First-principles data

CH2CH(CH2)O adsorbed on the Mo(111) surface; r2SCAN+rVV10//rev-vdW-DF2 (remark: the same calculation in rev-vdW-DF2 missed its lab check); ΔE_f (vs. CH4(g), H2O(g), H2(g)): 1.66 eV
the aqueous cleavage of the Si-Si bond of SiF-Si at a corner of a ten-atom cage cut from silicon and capped with H, as on a (111) face (a cluster model of silicon) by F⁻, 3 further explicit waters, etchant at 1 mol/L, associative path; LC-ωPBE-D3(BJ)/SMD//B3LYP-D4 (remark: this method missed its lab check; in ωB97M-V/SMD it lies below a neighboring minimum, so is no barrier from that side); ΔG of TS1 for Si-F bond formation at 25 °C with respect to the separate reactants: 40.1 kJ/mol
H elimination from adsorbed cyclo[CH(SiH2)CHCHCHCH] to adsorbed cyclo[CH(SiH)CHCHCHCH] plus adsorbed H on the Si-terminated NiSi2(111) surface; harmonic transition-state theory on RPBE//rev-vdW-DF2 (remark: the saddle has no imaginary mode on a rigid slab; the barrier may be too low, as DFT didn't follow the whole path); log10 k_f(200 °C) in s⁻¹: 2.8; log10 k_f(300 °C) in s⁻¹: 4.5; log10 k_f(400 °C) in s⁻¹: 5.7; log10 of the reverse reaction rate per site in s⁻¹ at unit coverages and 300 °C: 3.8
O vacancy near the interface of the (001) face of monoclinic HfO2 on amorphous SiO2, 0.2 Å into the monoclinic HfO2 from interface 1, at a site bonded to 2 Hf + 1 Si; HSE06 (remark: one site in one model; a metastable level; this method missed its lab check; includes rebonding); optical level for charge +1 to 0, above the valence-band maximum of monoclinic HfO2: 4.50 eV; Franck-Condon relaxation energy in charge state 0 after the vertical transition from +1: 1.84 eV; optical level for charge 0 to +1, above the valence-band maximum of monoclinic HfO2: 0.95 eV; Franck-Condon relaxation energy in charge state +1 after the vertical transition from 0: 1.71 eV; mass-weighted displacement ΔQ between charge states +1 and 0: 6.8 amu^½ Å
gaseous TeO2(OH)2⁻, doublet, anion of: dihydroxodioxotellurium; ωB97X-D3(BJ); min. Te-O distance (centre to ligand): 1.800 Å; maximum Te–O distance (central atom to ligand): 2.064 Å; smallest angle subtended at tellurium by two bonded oxygen atoms: 81 deg; largest O–Te–O bond angle: 139 deg
amorphous Al2O3 with 7.2 OH per nm², surface O atom (bonded to H and Al, and to Ga of the adsorbate; 0.6 Å below the adsorbate-free surface's top heavy atom) beside intact adsorbed GaEt3, coverage 0.90 per nm²; HSE06 ΔSCF on r2SCAN+rVV10 geometries (remark: its lab check passed, but had no case like this; one small patch, and a learned potential made the glass; the surface is metastable, as it has a lower form); O 1s XPS peak position on a binding-energy scale zeroed at the adsorbate-free surface's vacuum level and calibrated with one measured line: 536.95 eV; O 1s binding energy shift relative to the substrate peak: 0.96 eV
gaseous OF, name: oxygen monofluoride; ωB97M-V//ωB97X-D3(BJ); energy of the optimised cation relative to the vertically ionised molecule: -0.35 eV; ΔE_relax (anion, neutral geometry → anion geometry): -0.41 eV
titanium aluminide [P4/mmm, tetragonal], self-supporting film (orientation (001), thickness 1.83 nm), indices of the four-atom cell, 9 atomic layers, both faces Al-terminated, 300 K, current along [1-10]; PBEsol on rescaled r2SCAN geometries (remark: not checked against measurements); ballistic conductance normalised to width: 16.7 G₀/nm; ballistic Landauer conductance per cross-sectional area G/A: 0.711 ×10¹⁵ S/m²; ballistic conductance per unit area relative to bulk: 0.801; (σ/τ)/(σ/τ)_bulk at equal constant τ: 0.689
reaction [Al(H2O)6]³⁺ + C6H5O3⁻ ⇌ [Al(C6H5O3)(H2O)4]²⁺ + 2 H2O in aqueous solution, ligand, in any protonation state: maltolate; ωB97M-V/SMD//B3LYP-D4 with 12 explicit outer waters plus a DLPNO-CCSD(T) correction found without them (remark: the same calculation in ωB97M-V/SMD missed its lab check; the method's mean absolute error on like measurements is 2.3 log units); log10 of the complex formation constant at 25 °C: 11.5
W(110) (clean surface), C atom (bonded to 2 H, C and Ru; one of 2 alike) of intact adsorbed tricarbonyl(2,3-dimethylbutadiene)ruthenium, coverage = 0.88/nm2; PBEsol ΔSCF on r2SCAN+rVV10 geometries (remark: not checked against measurements; at best metastable, as a reacted form is lower); core-level C 1s binding-energy shift (relative to C bonded to 2 H, C and Ru in gaseous Ru(dmbd)(CO)3, after adding the adsorbate-free surface's work function): -1.23 eV
Co(0001) (one adatom), added Co atom (originally bonded to 3 Co) carrying 1 tfac (tfac = trifluoroacetylacetonate), cell area 1.31 nm²; r2SCAN+rVV10; Bader charge of the Co atom: 0.60 e; overall QTAIM (Bader) charge of the ligands: -1.51 e; Δz of the Co atom (positive outward): 0.07 Å; length of the shortest bond between Co and a surface atom: 2.30 Å; number of remaining Co–surface bonds: 4
one Ru atom on free-standing pristine monolayer h-BN, at 6% biaxial tension, where it lands, in a periodic sheet of 72 atoms; HSE06+rVV10 on r2SCAN+rVV10 geometries; top filled electronic level, measured from the vacuum level on the side where the atom sits: -5.12 eV; LUMO level, with the atom-side vacuum level as zero: -2.57 eV
aqueous equilibrium [LaF5(H2O)]²⁻ + F⁻ ⇌ [LaF6(H2O)]³⁻; PBE0-D3(BJ)/SMD//B3LYP-D4 with 12 explicit outer waters (remark: the same calculation in ωB97M-V/SMD missed its lab check; the method's mean absolute error on like measurements is 2.2 log units); log10 of the complex formation constant at 25 °C: -4.1
gas-phase reaction Ca(NEt2)2 → CaH(NEt2) + EtN=CHMe; r2SCAN-D4//PBE0-D3(BJ) (remark: not checked against measurements); reaction enthalpy at 298 K: 164.5 kJ/mol
the gas-phase reaction In(nacnac) → In + nacnac, nacnac: N,N'-dimethyl-2,4-pentanediiminato; a collision-limit estimate on PBE0-D3(BJ) (remark: not checked against measurements; spin-orbit coupling is treated only roughly); log10 of the upper limit to the high-pressure-limit rate constant (s⁻¹) at 200 °C: -17.5; log10 of the upper limit to the high-pressure-limit rate constant (s⁻¹) at 300 °C: -11.4; log10 of the upper limit to the high-pressure-limit rate constant (s⁻¹) at 400 °C: -7.1
one Zr atom on suspended single-layer 1H-MoS2 with a pair of neighbouring V_S in the upper face; r2SCAN+rVV10 (remark: this method missed its lab check); E_sheet + E_free atom − E_sheet+atom at the most stable site: 6.82 eV; relative energy of the permeation transition state (reference: isolated atom): -2.62 eV; energy relative to bulk Zr at its deepest site: -0.87 eV; E_TS for penetration vs. bulk Zr: 3.33 eV; energy at the global minimum site vs. adatom on the pristine sheet: -3.86 eV; energy of the penetration transition state referenced to the adatom on the pristine sheet: 0.33 eV
gaseous TiH2, name: titanium dihydride; binary-encounter-Bethe (BEB) theory on Hartree-Fock orbitals with an ωB97M-V threshold (remark: not checked against measurements; Hartree-Fock's electronic state may differ from DFT's); Maxwell-averaged electron ionisation rate coefficient ⟨σv⟩ at T_e = 2 eV: 4.6e-16 m³/s; Maxwell-averaged electron ionisation rate coefficient ⟨σv⟩ at T_e = 3 eV: 2.8e-15 m³/s; Maxwell-averaged electron ionisation rate coefficient ⟨σv⟩ at T_e = 5 eV: 1.4e-14 m³/s; Maxwell-averaged electron ionisation rate coefficient ⟨σv⟩ at T_e = 10 eV: 5.3e-14 m³/s
a-SiO2 with a surface OH coverage of 4.1 per nm², reaction O-H* + HfCl4 → O-HfCl3* + HCl at a full inhibitor layer of trimethoxy(phenyl)silane (bound by SiPh(OMe)3 + H* → SiC8H11O2* + CH4O; 2.1 per nm²), less one molecule per cell,, supercell area of 1.45 nm²; r2SCAN+rVV10 (remark: one patch of a glass that a learned potential made; the reference layer relaxed to a lower form; the slab has a lower form); net Bader charge of the reacting O atom at the TS: -1.49 e; net Bader charge of the reacting H atom at the TS: 0.46 e; net Bader charge of the reacting Hf atom at the TS: 2.56 e; net Bader charge of the reacting Cl atom at the TS: -0.49 e
bare Si(100), with buckled dimers (p(2×2)), one impact of a neutral 25 eV Ar atom, incident along the normal, on a line that passes 1.79 Å from Si at the top and 0.84 Å from Si 1.4 Å below the top, slab at 0 K, at the moment of the greatest force on the projectile; r2SCAN+rVV10 on r2SCAN geometries (remark: not checked against measurements; one trajectory, not a mean); potential energy U, with U = 0 for the slab at rest and the projectile infinitely far away: 8.70 eV
clean (110)-oriented RuAl surface, surface Ru atom (bonded to 6 Al and 4 Ru, and to O and Mo of the adsorbate; 0.1 Å below the adsorbate-free surface's top heavy atom) beside reacted MoO2Cl2 (split into Cl2MoO (on Al and Ru) and O (on Al and Ru)), coverage = 1.00/nm2; r2SCAN ΔSCF on r2SCAN+rVV10 geometries (remark: its lab check passed, but had no case like this; its calibration, in a metal, may not carry over; other products may be lower); binding energy of the Ru 3d5/2 photoemission line (zero at the Fermi level, calibrated using one measured line): 279.53 eV
InGaZnO4 (amorphous), O atom (bonded to 1 In, 1 Ga and 1 Zn; 3.03 Å from the defect) at an O vacancy (charge 0; the missing O was bonded to 1 In and 3 Zn; nearest metals Zn at 1.6 Å, Zn at 1.8 Å, In at 1.9 Å, Zn at 2.5 Å and Ga at 3.3 Å); r2SCAN (remark: not checked against measurements; a learned potential made the glass; with the core hole its sign may differ); initial-state oxygen 1s core-electron binding energy minus its mean value in the film without defects: -0.21 eV; initial-state ΔBE(O 1s) vs. the same atom without the defect: 0.06 eV
aqueous cleavage of the Sn-O bond of Sn(OH)3-OZn(OH)(H2O)2 (a cluster model of an oxide of In, Ga, Zn or Sn, such as IGZO or ITO) by HF2⁻, 3 additional explicit water molecules, 1 M etchant, pathway in which the metal first binds the incoming group; LC-ωPBE-D3(BJ)/SMD//B3LYP-D4 (remark: this method missed its lab check; the metal has fewer neighbors than in many solids, so may react far more easily than its film; the metal may hold too few waters; ωB97M-V's barriers on metals are below measured ones; forms with a further bridge, which can be much lower, were left out); ΔG‡(25 °C, largest rise from reactants or any earlier minimum, incl. off-path): 65.1 kJ/mol; log10 of the Eyring rate constant per bond (s⁻¹) at 25 °C and 1 M etchant: 1.4
4H-silicon carbide, O dopant on a C site (O_{C}), 4H structure, neutral off-center O_C(h) at 1 × 10²⁰ cm⁻³; PBEsol (partly with r2SCAN force constants) + T-matrix and Boltzmann transport (remark: the same calculation in r2SCAN missed its lab check; from a small supercell, whose images affect the defect strongly); average defect scattering rate of 2 THz phonons from the force-constant difference alone: 1.0 ns⁻¹; average defect scattering rate of 3 THz phonons from the force-constant difference alone: 7.9 ns⁻¹; average defect scattering rate of 4 THz phonons from the force-constant difference alone: 63 ns⁻¹; average defect scattering rate of 6 THz phonons from the force-constant difference alone: 170 ns⁻¹; average defect scattering rate of 8 THz phonons from the force-constant difference alone: 110 ns⁻¹; average defect scattering rate of 12 THz phonons from the force-constant difference alone: 110 ns⁻¹
m-hafnium oxide, F dopant on an O site neighboring the F interstitial (F_{O}–F_{i}), charge -1, spin 1/2, on the O site with 3 Hf at a mean 2.08 Å, about C1 symmetry, nucleus: Hf with 6 O at 2.12 to 2.23 Å and 2 F at 2.30 to 2.65 Å, with the most spin; PBEsol on HSE06 geometries (remark: hardly checked against measurements for such a metal; the orbital term is left out, and may be large; the isotropic part lacks core polarization); isotropic component of the ¹⁷⁷Hf hyperfine tensor: 0.41 MHz; axial part (A∥ − A_iso)/2 of the ¹⁷⁷Hf hyperfine tensor: 6.43 MHz
gaseous (CF3)2C=CH2⁻, doublet, anion of: hexafluoroisobutene; ωB97X-D3(BJ); zero point energy (ZPE): 1.544 eV
gaseous IrMe3, name: trimethyliridium; ωB97X-D3(BJ); zero point energy (ZPE): 2.942 eV
amorphous indium zinc oxide with an atomic In:Zn ratio of 1:3, Zn atom (bonded to 3 O; to 4 O without the defect; 2.76 Å from the defect) at interstitial H (charge -1; as a hydroxyl; nearest metals In at 2.4 Å, Zn at 2.5 Å, Zn at 2.6 Å, Zn at 2.8 Å and Zn at 2.9 Å); r2SCAN (remark: not checked against measurements; a learned potential made the glass; it may ionize in a larger cell; metals trap two of the electrons, and in HSE06 such forms are almost never as stable as charge +1; includes a lasting rearrangement of the glass; without the cell's charged background, about 0.2 eV higher per unit of positive charge; with the core hole its sign may differ); initial-state zinc 1s core-electron binding energy minus its mean value in the film without defects: 0.73 eV; initial-state ΔBE(Zn 1s) vs. the same atom without the defect: 0.46 eV
the reaction COOH* → CO* + OH* on Ir(211); r2SCAN+rVV10//rev-vdW-DF2 (remark: not checked against measurements); reaction energy relative to isolated adsorbed species, without coadsorbate interactions: -1.12 eV
PtCl2(CO)2 + CH4 → PtH(CH3)Cl2(CO)2 (gas phase, oxidative addition); PW6B95-D3(BJ)//ωB97X-D3(BJ) (remark: the same calculation in ωB97M-V missed its lab check on transition metals' reaction enthalpies); enthalpy of reaction at 298 K: 154.9 kJ/mol
gas-phase reaction Cr(acac)3 + NH3 → Cr(NH2)(acac)2 + Hacac, acac: acetylacetonato; ωB97M(2)//PBE0-D3(BJ) (remark: not checked against measurements); reaction enthalpy at 298 K: 160.0 kJ/mol
SiO2/Si(001) (model 2), Si dangling bond (backed by three Si, a centre of the Pb family) near the interface, 1.2 Å into the Si from interface 2, total charge 0, reaction: Si-H + HF → Si-F + H2; HISS (remark: one path at one site in one model; the products have a lower arrangement; not checked against measurements); E_FS − E_IS: -0.27 eV
(0001) face of beta-Si3N4 carrying 6.0 NH2 and 6.0 NH groups per square nanometer, etch step (*N)2(*NH)Sn(NH2) + HCl(g) → (*N)2(*NH)SnCl + NH3(g) (HCl replacing NH2; Sn in place of the reacting Si atom), in-plane cell area of 1.50 nm²; r2SCAN+rVV10; Δμ_⊥ per cell (outward positive, post-step minus pre-step surface, any gas product gone): -0.28 e Å